compound, space group, functional, valence-band-edge weight projected onto tin s orbitals [%]
Ba2SnWO6, Fm-3m, r2SCAN meta-GGA, 41
TiSn2O4, P21/c, r2SCAN meta-GGA, 41
SnNb2O6, C2/c, r2SCAN meta-GGA, 43